Computed values

- NiPd4O5 [Ama2], temperature: 300: Boltzmann equation in PET-OMat, on a structure that the potential relaxed and DFT didn't share of the lattice thermal conductivity that is tunnelling between modes at 300 K by the Boltzmann equation in a learned potential 1.54 %, share of the heat-carrying phonons' scattering that is by four-phonon collisions at 300 K by the Boltzmann equation in a learned potential 10.4 %, free path beyond which half of the heat is carried at 300 K by the Boltzmann equation in a learned potential 133.8 nm, lattice thermal conductivity along a at 300 K by the Boltzmann equation in a learned potential 45.81 W/(m K), lattice thermal conductivity along b at 300 K by the Boltzmann equation in a learned potential 33.59 W/(m K), lattice thermal conductivity along c at 300 K by the Boltzmann equation in a learned potential 40.94 W/(m K)
- Dy9S8F11 [P63/mmc]: r2SCAN+rVV10 formation energy -3.55 eV/atom
- tetragonal Co1 Cu1 Ni2 [#123]: DFT-r2SCAN net magnetic moment 0.81 μB/atom
- NiHfSi2O7 [C2]: r2SCAN+U volume 11.3 Å³/atom